DFT results

r²SCAN+rVV10 run on Fr2Mg3S4 (Ibam, #72) finished: principal EFG component V_zz at the Fr site = 7.83 ×10²¹ V/m², EFG asymmetry (Fr) = 0.45, principal EFG component V_zz at the S site = 1.24 ×10²¹ V/m², EFG asymmetry (S) = 0.93, size of the S NMR quadrupolar coupling C_Q = 2.08 MHz, highest nuclear quadrupole resonance frequency of sulfur = 1.18 MHz
r²SCAN+rVV10 run on NbAsSe3 (Pnma) finished: principal EFG component V_zz at the Nb site = -3.43 ×10²¹ V/m², EFG asymmetry (Nb) = 0.08, size of the Nb NMR quadrupolar coupling C_Q = 26.5 MHz, highest nuclear quadrupole resonance frequency of niobium = 4.42 MHz, principal EFG component V_zz at the As site = -15.9 ×10²¹ V/m², EFG asymmetry (As) = 0.02